{"compound": "Co₃Ni₂Si₁₀", "space_group": "I4/mmm", "system": "Zn on the Si site (Zn_Si) (site 1 of 3), 5% Zn", "method": "PBEsol", "average DOS within approximately ±0.4 eV of the Fermi level [states/eV per atom]": 0.279}
{"compound": "FeScSi", "space_group": "P4/nmm", "method": "HSE06", "average DOS within approximately ±0.4 eV of the Fermi level [states/eV per atom]": 0.462}
{"compound": "Ir₂SrZn", "space_group": "R-3m", "system": "neutral Zn vacancy (V_Zn), 32-atom cell", "method": "HSE06", "average DOS within approximately ±0.4 eV of the Fermi level [states/eV per atom]": 0.561}
{"compound": "Co₂Cu₃Ni", "space_group": "P3m1", "method": "r2SCAN", "average DOS within approximately ±0.4 eV of the Fermi level [states/eV per atom]": 0.688, "spin polarisation in the vicinity of the Fermi level [%]": -48.62, "maximum local spin moment [μB]": 1.898}
{"compound": "LaRu2Ga2", "space_group": "I4/mmm", "system": "Pd substituting for Ru, 1 in 10", "method": "PBEsol", "average DOS within approximately ±0.4 eV of the Fermi level [states/eV per atom]": 0.680}
{"compound": "Ca2Pd4PAs3", "space_group": "P-4m2", "method": "HSE12", "average DOS within approximately ±0.4 eV of the Fermi level [states/eV per atom]": 0.348}
{"compound": "IrCoNiAl3", "space_group": "P3m1", "method": "PBEsol", "average DOS within approximately ±0.4 eV of the Fermi level [states/eV per atom]": 0.569, "spin polarisation in the vicinity of the Fermi level [%]": -0.09, "maximum local spin moment [μB]": 0.029}
{"compound": "GaRu₃Ti₂", "space_group": "P4/mmm", "method": "r²SCAN+SOC", "remark": "doubtful", "average DOS within approximately ±0.4 eV of the Fermi level [states/eV per atom]": 0.399}
{"compound": "In₂ScZr₉", "space_group": "P4/mmm", "system": "neutral Zr vacancy (V_Zr) (site 3 of 4), 24-atom cell", "method": "rSCAN", "average DOS within approximately ±0.4 eV of the Fermi level [states/eV per atom]": 1.054}
{"compound": "Ge₃PS₄Y₈", "space_group": "R-3m", "method": "optPBE-vdW", "average DOS within approximately ±0.4 eV of the Fermi level [states/eV per atom]": 0.218}
{"compound": "MoNb₂TaW₂", "space_group": "Amm2", "method": "PBEsol", "average DOS within approximately ±0.4 eV of the Fermi level [states/eV per atom]": 0.690}
{"compound": "Pd₁₄ScZn", "space_group": "P4/mmm", "system": "neutral Zn on the Pd site (Zn_Pd) (site 3 of 5), 32-atom cell", "method": "r²SCAN+SOC", "average DOS within approximately ±0.4 eV of the Fermi level [states/eV per atom]": 0.957}